Calculated properties

| formula | space group | method | ΔE$_f$ [eV per atom] |
|---|---|---|---|
| Y2ScHfN4 | P2/m | r2SCAN | -2.03 |